Calculated properties

| Crystal | Symmetry | System | Theory | Maximum first-shell Se–neighbour separation r<sub>max</sub> [Å] | Volumetric change [%] |
|---|---|---|---|---|---|
| orthorhombic Pb<sub>3</sub>SeO<sub>6</sub> | Cmcm, no. 63 | 6 GPa | r2SCAN+rVV10 | 1.637 | -12.16 |